Simulation summary

Ru<sub>2</sub>CoAl<sub>3</sub> (P4/nmm) by GGA-PBEsol -> D(E) averaged from about 0.4 eV below to about 0.4 eV above E<sub>F</sub> 0.684 states/eV per atom, modulus of rigidity (Hill average) 115.4 GPa, Hill-averaged Young's modulus 292.4 GPa, elastic stiffness c11 375.5 GPa, elastic stiffness c12 105.2 GPa, elastic stiffness c13 145.8 GPa
K2Zn3O4 (C2/c), neutral Zn vacancy (site 1 of 2), 36-atom cell by r²SCAN0 -> computed widest band gap in the vicinity of the Fermi level 2.667 eV, computed E<sub>LUMO</sub> − E<sub>HOMO</sub> 1.258 eV, total magnetization of the cell 2 μB, largest local spin magnetic moment μ<sub>spin</sub> 0.609 μB
AuIn<sub>2</sub>Sn<sub>2</sub>Sb (R-3m), v<sub>In</sub><sup>×</sup>, 24-atom cell by HISS (remark: doubtful) -> D(E) averaged from about 0.4 eV below to about 0.4 eV above E<sub>F</sub> 0.397 states/eV per atom
ordered CdSe<sub>0.6</sub>Te<sub>0.4</sub>(010) surface (R3m), 4.4 Å film by GGA-PBEsol -> ionization potential (IP) 5.6 eV
NbSn<sub>2</sub>S<sub>4</sub>Se<sub>2</sub> (C2/m) by HSE06+D3(BJ) (remark: doubtful: it includes the strain energy of another functional's geometry) -> E<sub>form</sub> -0.7 eV/atom
Zn<sub>2</sub>CuAl<sub>2</sub>Te<sub>6</sub> (P1) by GGA-PBEsol -> D(E) averaged from about 0.4 eV below to about 0.4 eV above E<sub>F</sub> 0.349 states/eV per atom, mixing energy relative to Zn<sub>3</sub>Al<sub>2</sub>Te<sub>6</sub> and Cu<sub>3</sub>Al<sub>2</sub>Te<sub>6</sub> in the R3 structure 13.25 meV/atom
BaLaPt8B2 (P6/mmm), neutral C interstitial, 36-atom cell by r²SCAN -> largest displacement of a host atom 0.631 Å
Zr<sub>3</sub>Co<sub>8</sub>Zn (Cm) by GGA-PBEsol (remark: doubtful: it relaxed to a cell whose proportions differ from the given one's by over 8%) -> D(E) averaged from about 0.4 eV below to about 0.4 eV above E<sub>F</sub> 1.339 states/eV per atom, spin polarization near the Fermi level -5.58 %, largest local spin magnetic moment μ<sub>spin</sub> 0.189 μB